Calculated properties

At the r²SCAN+rVV10 level, CuGaGe2P4 in I-4 shows a cell volume per atom of 19 Å³/atom.
At the r²SCAN+rVV10 level, SnAlNaP2 in P3m1 shows a cell volume per atom of 24 Å³/atom.